## tetragonal SrTiO$_{3}$(001) (SrO termination), clean at the outset, carrying 5.0 adsorbed HCl per nm², 1.21 nm² cell
r²SCAN+rVV10 results
remark: a rebuilt layer, which a real surface needn't reach; from a provisional projection
mean ICOHP of the intact back bonds to Sr, Ti before the modification (surface O bonded to 1 H of the added atoms): -2.21 eV
mean ICOHP of the intact back bonds to Sr, Ti after the modification (surface O bonded to 1 H of the added atoms): -1.49 eV

## near-interface O vacancy with 2 N substituted for 2 O beside it, for amorphous La$_{2}$O$_{3}$ on amorphous SiO$_{2}$, 1.8 Å into the amorphous La2O3 from interface 1
DFT-HSE06 results
remark: one site in one model; involves a charge at which two N have bonded as N2 or its anion; the defect moves or rebonds away from this site
total spin magnetic moment (q = +5): 1 μB
largest atomic Hirshfeld spin population, on N, charge state +5: 0.39 μB

## monoclinic Ga$_{2}$O$_{3}$, complex formed by calcium incorporated on the gallium sublattice and chlorine incorporated on the oxygen sublattice (Ca$_{Ga}$–Cl$_{O}$), in its lowest form at each charge
DFT-r2SCAN results
remark: not checked against measurements
P$_{min}$ (q = 0), lowest principal value of the elastic dipole tensor P$_{ij}$ (P > 0 for expansion): 22.0 eV
second-largest principal component of the elastic dipole tensor for charge state 0 (positive if the defect expands the lattice): 25.0 eV
largest principal value of the elastic dipole tensor in charge state 0 (positive for lattice expansion): 28.2 eV

## beta-Si$_{3}$N$_{4}$ (P6$_{3}$/m), complex formed by aluminum incorporated on the silicon sublattice and the nitrogen vacancy (Al$_{Si}$–V$_{N}$), on the N site with 3 Si neighbours at a mean 1.73 Å, net spin 0 μB at charge 0 and 1 μB at charge -1
r²SCAN + one-dimensional multiphonon theory with HSE06 coupling results
remark: other routes probably dominate; such values missed their lab check badly, and real capture can be far faster
hole trapping cross-section at 300 K, direct multiphonon mechanism, trap charge -1 before capture: 8.4e-21 cm²